[SevenNet-0 (machine-learned potential)] trigonal CoMnNi in P3m1, No. 156: frequency of the lowest Γ-point optical mode (negative values denote imaginary frequencies) = 114.8 cm^-1
[PET-OMat-S (machine-learned potential)] orthorhombic In2AlAs3 in Imm2, No. 44: frequency of the lowest Γ-point optical mode (negative values denote imaginary frequencies) = 54.57 cm^-1
[PET-OMat-S (machine-learned potential)] rhombohedral ordered ZnS0.5Se0.5 in R3m, No. 160: frequency of the lowest Γ-point optical mode (negative values denote imaginary frequencies) = 61.41 cm^-1
[PBE] FeSe (ferrous selenide), 2D sheet (remark: doubtful): frequency of the lowest Γ-point optical mode (negative values denote imaginary frequencies) = 142.6 cm^-1